Computed values

At the r²SCAN level, LaSn₂BiO₆ (R3̄) (uniaxial [112̄0] strain of +1.5%) shows an E(ε) − E(0) of 0.567 meV atom⁻¹ and a uniaxial stress (tension positive) of 0.845 GPa.
At the HSE06 level, GeSiO4 (Cmmm) (on the lattice of SnSiO4) shows a B_0 of 124 GPa.
According to LDA, CdHfN2 (P3m1) (remark: doubtful) has a static relative permittivity of 36.5.
According to rVV10, RbTaH6 (Pmmm) (at 2.5 GPa) has a mean density of states in a window of roughly ±0.2 eV centred on E_F of 0.264 states/eV per atom.
At the PBEsol level, Ta₆W₅Nb (Immm) (biaxially strained by -1.5% in the (001) plane) (remark: doubtful) shows an E(ε) − E(0) of 8.061 meV atom⁻¹.
According to PET-MAD-S 1.6 (machine-learned potential), Ti₂GeAs₃ (P4̄m2) has a C44 of 51.86 GPa, a Poisson's ratio ν_H in the Hill approximation of 0.251, a polycrystalline longitudinal elastic wave velocity v_l of 5.367 km s⁻¹, an aggregate shear-wave velocity V_S of 3.093 km s⁻¹ and a θ_D from elastic constants of 398.6 K.
At the PBEsol level, Pt5InGe (P4/mmm) shows a heat of formation of -0.40 eV/atom.
At the HSE06 level, VAu₄ (C2/m) (under +2.4% shear between [010] and [100]) shows a mean density of states in a window of roughly ±0.4 eV centred on E_F of 0.229 states/eV per atom, an E(ε) − E(0) of 2.001 meV atom⁻¹ and a shear stress τ of 1.531 GPa.